DFT results

Calculations on monoclinic IrSnTe4 (C2/m, monoclinic) (+1.5% [001] uniaxial strain) with r2SCAN yield a cell volume per atom of 28.7 Å³/atom. Calculations on tetragonal Hf2Sn2O (P4/mmm, tetragonal) with HSE06 yield a cell volume per atom of 19.5 Å³/atom. With AM05, we obtain for tetragonal Mg4RhAg (P4/mmm, tetragonal) a cell volume per atom of 17.9 Å³/atom. Calculations on rhombohedral RbSnP (R3m, rhombohedral) with PBEsol yield a cell volume per atom of 30.4 Å³/atom. Calculations on tetragonal W4AlC (I422, tetragonal) with r2SCAN yield a cell volume per atom of 13.5 Å³/atom. With PBEsol, we obtain for InGa4P2Sb3 (R3m) a cell volume per atom of 26.1 Å³/atom. Calculations on hexagonal ScZrN (P-6m2, hexagonal) ((11-20) in-plane biaxial strain of -1.5%) with PET-MAD-S 1.6 (machine-learned potential) yield a cell volume per atom of 15.4 Å³/atom. Calculations on rhombohedral In6BAs7 (R3m, rhombohedral) with r2SCAN+D3(BJ)-ATM yield a cell volume per atom of 26.2 Å³/atom. With MACE-MPA-0 (machine-learned potential), we obtain for rhombohedral Mg2AsI (R3m, rhombohedral) a cell volume per atom of 29.2 Å³/atom. Calculations on IrSnSe4 (C2/m) (-0.8% biaxial strain in the (100) plane) with vdW-DF-cx yield a cell volume per atom of 23.1 Å³/atom. With HSE06, we obtain for CaRhAl5 (P4/mmm) a cell volume per atom of 18.1 Å³/atom. With r2SCAN, we obtain for orthorhombic Sr2Mg2PdPtSi4 (C222, orthorhombic) a cell volume per atom of 19.6 Å³/atom. With PBEsol, we obtain for monoclinic Na2Ga2OSe3 (C2, monoclinic) (-1% [010] uniaxial strain) a cell volume per atom of 22.0 Å³/atom. With PBEsol, we obtain for tetragonal AgLaCoAl2 (P4/mmm, tetragonal) a cell volume per atom of 19.8 Å³/atom. With r2SCAN, we obtain for monoclinic magnesium metastannate (MgSnO3) (P2_1/m, monoclinic) (-2.4% [010] uniaxial strain) a cell volume per atom of 12.9 Å³/atom. With r2SCAN, we obtain for Al2B5N6P (R3m) (+1.5% biaxial strain in the (0001) plane) a cell volume per atom of 8.2 Å³/atom.